Computed values

amorphous oxide of In and Ga in the atomic ratio 1:1, O atom (bonded to 2 In and 2 Ga; 2.86 Å from the defect) at interstitial H (charge -1; as H on metal; nearest metals In at 1.8 Å, In at 2.1 Å, Ga at 2.7 Å, In at 3.2 Å and Ga at 3.4 Å) by r²SCAN (remark: not checked against measurements; a learned potential made the glass; usually not the lowest form at this charge; includes a lasting rearrangement of the glass; without the cell's charged background, about 0.2 eV higher per unit of positive charge; with the core hole its sign may differ) -> initial-state O 1s core-level binding energy shift relative to the O average in the defect-free film -0.36 eV, initial-state O 1s core-level shift (CLS) from the same atom's binding energy in the pristine structure 0.03 eV
transition state in the aqueous cleavage of the Si-Ge bond of SiH2(GeH3)-GeH3 (a cluster model of SiGe) by HF, no further explicit waters, etchant at 1 mol/L, direct path with no adduct; at this point: Si-F forms, Si-Ge breaks and H transfer by B3LYP-D4/C-PCM -> Si–Ge distance to the leaving group 2.709 Å, magnitude of the unstable-mode frequency 849 cm-1, length of the forming Si–F bond 2.478 Å, bond angle between the attacking and departing groups 75 °
wurtzite AlN [P63mc], Pd on Al's site, net spin 1 μB at charge +2 and 2 μB at charge +1 by DD-r²SCAN (remark: such values missed their lab check) -> photoluminescence linewidth at 0 K for recombination of a conduction-band electron with the defect in charge state +2 0.54 eV
GaAs, substitutional Pt on the Ga site, charge +1, spin 1, about Cs symmetry, nucleus: Ga with 4 As at 2.44 to 2.47 Å, 4.04 Å from the atom with the most spin, mean of 3 alike by PBEsol on HSE06 geometries (remark: the ground state is unsure; sensitive to the k-mesh; rough, as it's sensitive to the k-mesh; the isotropic part lacks core polarization) -> isotropic hyperfine parameter a(⁶⁹Ga) 47.4 MHz, Ga-69 dipolar hyperfine constant A_dip (A∥ = A_iso + 2A_dip) 3.17 MHz
a-InGaZnO (In:Ga:Zn = 1:3:6), Ga atom (neighbours O at 1.85, 1.85 and 1.88 Å; nearest metal Zn at 2.69 Å; 1.83 Å from the defect) with the most spin in its sphere at an O vacancy holding one H (charge 0; as H on metal; the missing O was bonded to 1 Ga and 3 Zn; nearest metals Zn at 1.6 Å, Ga at 1.8 Å, Zn at 2.2 Å, Zn at 2.7 Å and Zn at 3.5 Å) by LAK on r²SCAN geometries (remark: a learned potential made the glass; this form is never the stable one in HSE06) -> s-orbital spin population in the atom's PAW sphere 0.079 electrons, atomic p spin population (PAW sphere) 0.096 electrons, nd↑ − nd↓ in the atom's PAW sphere 0.012 electrons
V_C near the Al2O3/4H-SiC(0001) interface, 1.4 Å into the 4H-SiC from interface 1, the Si face, (0001), of 4H-SiC against Al2O3, at a site bonded to 4 Si by TASK (remark: one site in one model; a metastable level in HSE06; the defect moves or rebonds away from this site; the same calculation in HSE06 missed its lab check) -> ε(+2/+1) − E_VBM, 4H-SiC 1.75 eV, ε(+1/0) − E_VBM, 4H-SiC 1.26 eV
TiAlN2 [I41/amd], substitutional Fe on the Al site, an ordered alloy by PBEsol on r²SCAN geometries (remark: not checked against measurements) -> dissolution energy of Fe with elemental bulk Fe and Al as reference states 2.15 eV
NH3 on Ru(0001) with 1.9 preadsorbed MeCp ligands per nm², 1.59 nm² cell by RPBE//rev-vdW-DF2 (remark: the same calculation in rev-vdW-DF2 missed its lab check on clean surfaces; the clean surface's cell may differ in width) -> adsorption energy difference from the bare surface (positive if weaker) 0.36 eV
ordered Hf0.5Zr0.5O2 [Pc], complex formed by substitutional N on the O site and substitutional Ta on the Hf site, polar orthorhombic phase, Hf and Zr in alternate (001) planes, charge +1, spin 1/2, on the O site with 2 Hf and 1 Zr at a mean 2.11 Å, about C1 symmetry, nucleus: Zr with 6 O at 2.03 to 2.26 Å and 1 N at 2.28 Å, 2.28 Å from the atom with the most spin by HSE (remark: hardly checked against measurements for such a metal; this charge is never the stable one; the isotropic part lacks core polarization) -> b(⁹¹Zr) (axial hf coupling, A∥ = a + 2b) -0.38 MHz
3C polytype of SiC (F-43m) with cadmium substituting for 6.25% of the silicon at a dopant density of 3.0×10²¹ cm⁻³, periodic array of neutral dopants, at the undoped r2SCAN lattice, no spin-orbit coupling by r²SCAN (remark: not checked against measurements; its carriers are neither clearly free nor bound; the valence band edge is ill-defined) -> computed lowest min.-spin in-gap IB mean energy, E − E_VBM 0.29 eV, computed onset of the lowest minority-spin impurity band in the gap relative to E_VBM 0.12 eV, computed EIB,top − E_VBM for the lowest minority-spin in-gap impurity band 0.85 eV, electron occupation of the lowest spin-down (minority) impurity band in the gap 90 %, fraction on Cd of the lowest minority-spin impurity band in the gap 21 %, lowest minority-spin in-gap IB weight on Cd's neighbors 43 %
alpha-Al2O3 [R-3c], substitutional Rh on the Al site, charge +1, spin 1/2, about C1 symmetry by HSE -> total net spin on aluminum atoms 0.01 electrons, total net spin on oxygen atoms 0.26 electrons, total net spin on rhodium atoms 0.73 electrons
clean p(2×2)-reconstructed Si0.5Ge0.5(100) surface with asymmetric dimers, surface Si atom (bonded to 2 Si and Ge, and to Si of the adsorbate; 0.5 Å below the adsorbate-free surface's top heavy atom) beside reacted Si2H6 (split into SiH3 (on Si) and SiH3 (on Ge)), coverage 0.82 per nm² by PBEsol ΔSCF on r²SCAN+rVV10 geometries (remark: its lab check passed, but had no case like this; one random arrangement of the alloy; other products may be lower) -> BE(Si 2p3/2) relative to E_vac of the surface prior to adsorption (single-line experimental calibration) 104.19 eV, ΔBE(Si 2p3/2) vs. the substrate peak -0.11 eV
wurtzite GaN [P63mc], Ca on Ga's site next to Mn on Ga's site, charge 0, spin 3/2, about Cs symmetry, nucleus: Ga with 4 N at 1.89 to 2.03 Å, 3.3 Å from the atom with the most spin, mean of 2 alike by r²SCAN on HSE06 geometries -> ⁶⁹Ga quadrupolar coupling constant CQ 18.9 MHz, Voronoi spin population of the atom 0.011 electrons
beta-Si3N4, complex formed by substitutional B on the Si site and a N-site vacancy, on the N site with 3 Si neighbours at a mean 1.73 Å, net spin 1 μB at charge +1 and 0 μB at charge 0 by HSE (remark: one charge is never the lowest (negative U); from an extrapolated curve; such barriers missed their lab check, and real ones can be far lower) -> classical barrier to electron trapping by the defect in charge state +1, from configuration-coordinate curves 2.02 eV, Marcus barrier height for electron trapping at the defect with charge +1 1.99 eV, classical hole capture barrier at charge 0 from the configuration coordinate diagram 0.09 eV, Marcus activation energy for hole capture by the defect in charge state 0 0.10 eV
gaseous La(NH2)(OiPr), name: amido(isopropoxo)lanthanum by ωB97M-V//ωB97X-D3(BJ) (remark: not checked against measurements) -> adiabatic IP 4.67 eV
InP, complex formed by a P antisite on the In site and a P antisite on the In site, charge -2, C1 symmetry, local vibrational mode: the 2nd highest of 10 found about its light atoms by r²SCAN (remark: further local modes may be missing) -> harmonic vibrational wavenumber 461 cm-1, harmonic vibrational frequency (64-site supercell, single k-point) 460 cm-1
•Si≡Si3 defect near the HfSiO4/Si(001) interface, 0.5 Å into the Si from interface 2, the lower (001) face of Si against HfSiO4, total charge -1, reaction: Si-H + H in a bond of the channel → bare Si + H2 by r²SCAN + harmonic transition-state theory (remark: one path at one site in one model; the bonds that change differ from those named; only H's modes are counted; no tunnelling; the same calculation in HSE06 missed its lab check) -> forward-rate isotope ratio, H over D, at T = 125 °C 3.5, forward-rate isotope ratio, H over D, at T = 400 °C 2.2, reverse-rate isotope ratio, H over D, at T = 125 °C 4.2, reverse-rate isotope ratio, H over D, at T = 400 °C 2.7
bare wurtzite ZnO(10-10), ordered monolayer of the thiol C6H6S (R-SH → RS* + H*, R = phenyl, H* on a surface anion), 2.39 molecules per nm², 2 per cell by rev-vdW-DF2 (remark: this kind of calculation missed its lab check) -> film thickness from the topmost atom of the uncoated substrate to the topmost atom of the monolayer, ignoring hydrogen 3.5 Å
hydroxylated (101) face of α-cristobalite SiO2 with 4.9 OH nm⁻² present as single silanols, band of the O-H stretch of weakly hydrogen-bonded OH bonded to Si (one mode per cell) at the reacting site before the step O-SiMe3* + SiH(NMe2)3 → O-SiH(NMe2)2* + SiMe3(NMe2) (earlier: SiMe3(NMe2) binds at O-H and loses NMe2 as HNMe2), 1.6 nm² cell by r²SCAN+rVV10 (remark: such values missed their lab check in r2SCAN+rVV10; rough for a hydrogen-bonded group) -> Morse estimate of the anharmonic vibrational wave number 3497 cm-1
tetragonal (P42/nmc) ZrO2 with Al on 12.5% of the cation sites and compensating vacancies on 3.12% of the O sites, with the dopants clustered on neighbouring sites, stress-free, Zr28Al4O62 cell by r²SCAN+rVV10 (remark: not checked against measurements) -> pseudocubic short-axis length 5.058 Å, intermediate pseudocubic lattice constant 5.060 Å, length of the longest pseudocubic cell edge 5.184 Å
a-InGaZnO (In:Ga:Zn = 4:2:3), O atom (bonded to 2 In and 1 Zn; 3.03 Å from the defect) at an O vacancy holding two H (charge 0; as two H on metals; the missing O was bonded to 1 In, 1 Ga and 2 Zn; nearest metals Ga at 1.6 Å, Zn at 1.9 Å, In at 2.5 Å, Zn at 2.7 Å and Zn at 3.4 Å) by r²SCAN (remark: not checked against measurements; a learned potential made the glass; with the core hole its sign may differ) -> initial-state O 1s core-level binding energy shift relative to the O average in the defect-free film -0.45 eV, initial-state O 1s core-level shift (CLS) from the same atom's binding energy in the pristine structure -0.10 eV
monoclinic HfO2, complex formed by substitutional Lu on the Hf site and substitutional Sn on the Hf site, charge 0, spin 1/2, about C1 symmetry, nucleus: O with 3 Hf at 2.15 to 2.21 Å and 1 O at 2.24 Å, with the most spin by DD-PBE0 on HSE06 geometries -> isotropic ¹⁷O hyperfine constant A_iso -54.0 MHz, anisotropic part b of the ¹⁷O hyperfine interaction (A∥ = a_iso + 2b) -90.5 MHz, eQV_zz/h at the ¹⁷O nucleus -9.30 MHz, Voronoi spin population of the atom 0.563 electrons
SiH2I2(ads) → SiHI2(ads) + H(ads) on Me-amd-precovered (1.9 nm⁻²) Ni/Si-terminated NiSi(111), 1.54 nm² cell, Me-amd: N,N'-dimethylacetamidinate by harmonic transition-state theory on optB88-vdW//rev-vdW-DF2 (remark: the same calculation in rev-vdW-DF2 missed its lab check on clean surfaces' barriers; the layer rearranges into a higher form than its reference, and a lower one may exist; the search may have missed a lower arrangement of the layer; getting through the layer probably has a higher barrier; only an estimate, as no saddle converged) -> 300 °C reverse rate constant per site at unit coverages, log10(k/s⁻¹) -0.3, base-10 logarithm of the reaction probability per incident gas molecule at 300 °C, if not blocked by the layer -0.2
amorphous oxide of In and Zn in the atomic ratio 2:1, In atom (bonded to 5 O at 2.07 to 2.23 Å) (the higher in coupling of 2 such), defect-free, quenched sample 5 by r²SCAN (remark: such values missed their lab check, which had only other elements; a learned potential made the glass) -> ¹¹⁵In quadrupolar coupling constant C_Q -202 MHz, EFG asymmetry parameter η 0.59
gas-phase reaction MoOF4 + Si(OSiH3)3 → MoOF3 + SiF(OSiH3)3, second reactant: a molecular model of an E′ centre, which is a threefold Si with an unpaired electron; surface modeled: silica by ωB97X-D3(BJ) -> 298 K reaction entropy at 1 bar 11.2 J/(mol K)
otherwise hydrogen-terminated Ge(001) 2x1 surface, reaction SiH2Cl2(g) → SiH2Cl* + Cl* (dissociative adsorption; SiH2Cl goes to the Ge atom and Cl to the B atom) at the two atoms of one dimer (bare Ge and bare B), 2.56 nm² cell by r²SCAN+rVV10 (remark: not checked against measurements; its electronic state is in doubt) -> reaction energy from separated reactants to product -1.19 eV
thermal CoSi2 ALD on Si-terminated CoSi2(111) with CoCl2(tmeda) as the cobalt precursor and SiH3N(CH3)2 as the subsequent co-reactant, doses: 10 Pa for 2 s then 100 Pa for 10 s, with 5 s purges, tmeda: tetramethylethylenediamine by a mean-field microkinetic model on optB88-vdW//rev-vdW-DF2 (worse than guessing on published processes) (remark: this model missed its lab check; growth from the precursor alone may be false; the precursor already loosens a ligand as it lands; the model has no sink for the precursor's carbon, so any that stays limits growth; some by-products' volatility is assumed; saturation is unsure, as dense layers rebuild the surface; self-limited growth, off the film's composition, with solid C favoured) -> net Si deposition per ALD cycle at 200 °C 0.45 atoms/nm²
Ca-doped tetragonal (P42/nmc) Hf0.5Zr0.5O2 with Ca on 6.25% of cation sites and compensating vacancies on 3.12% of O sites, clamped to the polar phase's (111) plane at +2% biaxial strain, in its own lowest orientation, one quasi-random Hf15Zr15Ca2O62 cell by HSE06 on r²SCAN+rVV10 geometries (remark: not checked against measurements; the tetragonal cell is distorted, and is tetragonal only on average) -> HOMO offset relative to the polar Pca2_1 film, with levels aligned at the anions 0.04 eV, conduction band edge relative to that of the polar Pca21 film, with levels aligned at the anions 0.37 eV
CaF2 [Fm-3m], La on Ca's site next to a vacancy of Ca, in its lowest form at each charge by HSEsol (remark: not checked against measurements) -> lowest principal value of the elastic dipole tensor for q = -1, EF = E_VBM (positive = expansive) 10.6 eV, intermediate principal double-force moment of the defect (elastic dipole, positive = expansive), charge -1, Fermi level at the top of the valence band 11.6 eV, largest eigenvalue of the defect force-dipole tensor at charge -1, with the Fermi level at the valence band edge (positive when the defect expands the lattice) 12.7 eV
SiCl2F2* → SiClF2* + Cl* on the Si-terminated Mo5Si3(110) surface by rev-vdW-DF2 -> Si-Cl bond length in the transition state (breaking bond) 2.18 Å, magnitude of the imaginary vibrational wavenumber at the saddle point, slab kept rigid 81 cm-1, total net Bader charge of the adsorbed species in the TS geometry -0.25 e, ΔE_ZPE‡ for the forward reaction -0.02 eV
amorphous In-Ga-Zn oxide (In:Ga:Zn = 3:1:1), O atom (bonded to 4 In at 2.09 to 2.29 Å), defect-free, quenched sample 8 by HSE06 on r²SCAN geometries (remark: such values missed their lab check; a learned potential made the glass) -> nuclear quadrupole coupling constant C_Q of ¹⁷O 3.27 MHz
a-InGaZnO (In:Ga:Zn = 1:4:1), Ga atom (bonded to 5 O; to 4 O without the defect; 3.96 Å from the defect) at interstitial H (charge -1; as H on metal; nearest metals Ga at 1.6 Å, Zn at 2.4 Å, Ga at 2.8 Å, Zn at 2.9 Å and Ga at 3.0 Å) by LAK on r²SCAN geometries (remark: such values missed their lab check; a learned potential made the glass; usually not the lowest form at this charge) -> ⁷¹Ga quadrupolar coupling constant C_Q -12.1 MHz